Task: estimate the RPBE//rev-vdW-DF2 result for the reaction Mo(cyclo[CCHCHCHCH])* → Mo* + cyclo[CCHCHCHCH]* on Si-terminated hexagonal MoSi2(10-11) (remark: this method puts whole depositions too far uphill).
Answer: energy change of the surface reaction, each species adsorbed on its own 1.76 eV

Q: What does optB88-vdW//rev-vdW-DF2 give for HCHO* → HCO* + H* on Mo(110) precovered with 8.9 Cl/nm² (1.12 nm² cell) (remark: not checked against measurements; the layer rearranges into a higher form than its reference, and a lower one may exist)?
A: The energy change of the surface reaction, each species adsorbed on its own is -0.02 eV.

Q: What does rev-vdW-DF2 give for the conversion of adsorbed CHCHCHCHCH and adsorbed oxygen into adsorbed CHCHCHCHC and adsorbed OH on Pt(111) (remark: not checked against measurements)?
A: The energy change of the surface reaction, each species adsorbed on its own is -0.07 eV.

Task: estimate the optB88-vdW//rev-vdW-DF2 result for Ta(CH3)2* → Ta(CH2)(CH3)* + H* on the N-terminated ε-TaN(10-11) surface (remark: this method puts whole depositions too far uphill).
Answer: energy change of the surface reaction, each species adsorbed on its own -0.67 eV

Q: What does rev-vdW-DF2 give for CCHCC* → CHC* + C2* on Ir(100) (remark: not checked against measurements)?
A: The energy change of the surface reaction, each species adsorbed on its own is 0.15 eV.

Q: What does HSE06-D3(BJ)//r2SCAN+rVV10 give for the reaction O-H* + TiCl4 → O-TiCl3* + HCl (first ligand exchange) on hydroxylated bixbyite Y2O3(111) with 3.1 bridging OH/nm² (1.94 nm² cell) (remark: not checked against measurements; other bonds change too)?
A: The energy change on going from the separated reactants to the separated products is -2.41 eV and the desorption energy E_des (gaseous product) is 0.35 eV.

Q: What does r2SCAN+rVV10 give for the etch step (*Si)2(*SiH)SiH + F2(g) → (*Si)(*SiH)SiHF + *SiF (F2 breaking the Si-Si back bond; biaxially strained by -2%) on H-terminated Si(100)-(2×1) (one H per dimer atom) (1.14 nm² cell) (remark: not checked against measurements)?
A: The relative energy of the product (separated reactants = 0) is -6.80 eV.

Task: estimate the rev-vdW-DF2 result for dissociation of adsorbed Si3H8 into adsorbed SiH3SiH2 and SiH3 on the Si-terminated (111) surface of C54 TiSi2 carrying 4.4 CH3CH(CH3)O per nm² (1.36 nm² cell) (remark: not checked against measurements; the surface itself rearranges; the layer rearranges into a lower form than its reference; an adsorbed state may be short-lived; it may split as it lands; the layer rearranges into a higher form than its reference, and a lower one may exist; the layer has a lower arrangement that the search missed; the search may have missed a lower arrangement of the layer).
Answer: energy change of the surface reaction, each species adsorbed on its own 1.20 eV

Task: estimate the rev-vdW-DF2//r2SCAN+rVV10 result for the etch step (*O)SiF3 + HF(g) + NH3(g) → *OH + NH3(g) + SiF4(g) (HF breaking the last Si-O back bond, with NH3 as the proton's relay; once the site has reacted with 1 HF) on α-quartz SiO2(0001) with a geminal silanol density of 9.7 × 10^14 OH/cm² (1.44 nm² cell) (remark: not checked against measurements).
Answer: energy change of reaction, separated reactants to products after desorption -0.38 eV, ΔE from separated reactants to adsorbed products, prior to desorption -1.35 eV and total desorption energy of both volatile products 0.97 eV

Task: estimate the RPBE//rev-vdW-DF2 result for the surface reaction HCOOH* → CHOH* + O* on the (0001) face of ruthenium at an initial methylcyclopentadienyl (MeCp) coverage of 1.9 nm⁻² (1.59 nm² cell) (remark: not checked against measurements; an adsorbed state may be short-lived).
Answer: energy change of the surface reaction, each species adsorbed on its own -0.16 eV

Q: What does r2SCAN+rVV10//rev-vdW-DF2 give for Cl–H bond scission of HCl* to Cl* + H* over Ni(111) (remark: not checked against measurements)?
A: The energy change of the surface reaction, each species adsorbed on its own is -1.96 eV.

Task: estimate the optB88-vdW//rev-vdW-DF2 result for CH2NH2* → CH2* + NH2* on Si-terminated Mo5Si3(110) (remark: not checked against measurements).
Answer: energy change of the surface reaction, each species adsorbed on its own -0.95 eV

Q: What does RPBE//r2SCAN+rVV10 give for the etch step (*N)2(*NH)SiF + HF(g) + NH3(g) → (*N)(*NH)SiF2 + *NH + NH3(g) (HF breaking the Si-N back bond (to *N), with NH3 as the proton's relay) on Si3N4 (amorphous, surface NH2: 4.3 nm⁻², surface NH: 4.3 nm⁻²) (at the Si that starts bonded to F at 1.61, N at 1.70, N at 1.78 and N at 1.82 Å, whose 1.78 Å bond breaks, 1.16 nm² cell) (remark: not checked against measurements; its edge-sharing tetrahedra may be unusually reactive; one patch of a glass that a learned potential made; one site of one small amorphous model; other bonds change too; the surface is metastable, as it has a lower form)?
A: The ΣE(isolated products) − ΣE(isolated reactants) is -0.70 eV and the reaction energy before product desorption (relative to isolated reactants) is -0.56 eV.

Q: What does rev-vdW-DF2 on r2SCAN+rVV10 geometries give for the reaction Ge-Ge + HCl → Ge-Cl + H-Ge of one molecule with one Ge-Ge bond in amorphous-phase GeSe (at one 2.52 Å bond picked as typical, with the attacked Ge bonded to 4 Ge, and the leaving Ge to 2 Se and 2 Ge at angles of 85°, 114° and 120° to the bond) (remark: the same calculation in r2SCAN+rVV10 missed its lab check on reaction energies; a learned potential made the glass; other bonds change too)?
A: The overall reaction energy from the free gas molecule and guest-free glass to the product (negative if downhill) is 1.26 eV.

Q: What does r2SCAN+rVV10 give for the reaction Si-O + H2 → Si-H + H-O of one molecule with one Si-O bond in amorphous-phase ZrSiO4 (at one 1.65 Å bond picked as typical, with the attacked Si bonded to 4 O, and the leaving O to 1 Si and 2 Zr at angles of 98° and 139° to the bond) (remark: this method missed its lab check on reaction energies; a learned potential made the glass; the search is unsure in glasses with a metal; the attacked bond doesn't fully break)?
A: The overall reaction energy from the free gas molecule and guest-free glass to the product (negative if downhill) is 1.81 eV.

Task: estimate the rev-vdW-DF2 result for HCHO* → CH2* + O* on the Al-terminated Ni2Al3(10-11) surface (remark: not checked against measurements).
Answer: energy change of the surface reaction, each species adsorbed on its own -1.68 eV

Task: estimate the optB88-vdW//rev-vdW-DF2 result for the surface reaction CH3CH2OH(ads) → CH3CH2O(ads) + H(ads) on Cp-covered Rh(111) (1.9 Cp nm⁻²) (1.57 nm² cell) (remark: not checked against measurements).
Answer: energy change of the surface reaction, each species adsorbed on its own -0.13 eV

Q: What does rev-vdW-DF2//r2SCAN+rVV10 give for the ligand transfer O* + MoF6 → O-MoF5* + F*, which hands F to a top Al atom (originally bonded to 3 O) on pristine amorphous Al2O3 surface (1.11 nm² cell) (remark: not checked against measurements; one patch of a glass that a learned potential made)?
A: The energy of reaction, separated reactants to product is -2.23 eV.

Q: What does r2SCAN+rVV10//rev-vdW-DF2 give for the reaction H2O* + O* → 2 OH* on Al/Rh-terminated RhAl(110) precovered with 8.9 O per nm² (1.01 nm² cell) (remark: not checked against measurements; the surface itself rearranges; the layer rearranges into a higher form than its reference, and a lower one may exist; may include a further rebuilding of the surface)?
A: The energy change of the surface reaction, each species adsorbed on its own is -0.83 eV.

Task: estimate the HSE06-D3(BJ)//r2SCAN+rVV10 result for the reaction H* + H* → H2(g) (recombinative desorption) at two bonded surface atoms (Ga-H and N-H) on otherwise unpassivated GaAs(110) surface (1.35 nm² cell) (remark: not checked against measurements).
Answer: energy change of reaction, final state = separated products 1.27 eV, energy of reaction to the adsorbed products (desorption not included) 1.15 eV and desorption energy E_des (gaseous product) 0.12 eV

Q: What does r2SCAN+rVV10//rev-vdW-DF2 give for the reaction Ru(chd)(CO)* → Ru(chd)* + CO* on Ru/Si-terminated CsCl-type RuSi(110) precovered with 14.4 Si per nm² (0.97 nm² cell, chd: 1,3-cyclohexadiene) (remark: this method puts whole depositions too far uphill; the surface itself rearranges; an adsorbed state may be short-lived)?
A: The energy change of the surface reaction, each species adsorbed on its own is 0.25 eV.

Q: What does PBE0-D3(BJ) on r2SCAN+rVV10 geometries give for the reaction Si-N + H2S → Si-SH + H-N of one molecule with one Si-N bond in amorphous-phase Si2N2O (at one 1.73 Å bond picked as typical, with the attacked Si bonded to 1 O and 3 N, and the leaving N to 3 Si at angles of 108° and 111° to the bond) (remark: the same calculation in r2SCAN+rVV10 missed its lab check on reaction energies; a learned potential made the glass; the attacked bond doesn't fully break)?
A: The overall reaction energy from the free gas molecule and guest-free glass to the product (negative if downhill) is 3.13 eV.

Task: estimate the RPBE//rev-vdW-DF2 result for the reaction AlH(N(CH3)2)2* → Al(N(CH3)2)2* + H* on Al/Cu-terminated θ-CuAl2(101) (remark: this method puts whole depositions too far uphill).
Answer: energy change of the surface reaction, each species adsorbed on its own 0.06 eV

Q: What does RPBE//rev-vdW-DF2 give for NH* + O* → OH* + N* on the mixed cobalt–silicon-terminated (110) surface of CoSi2 (remark: not checked against measurements)?
A: The energy change of the surface reaction, each species adsorbed on its own is 1.55 eV.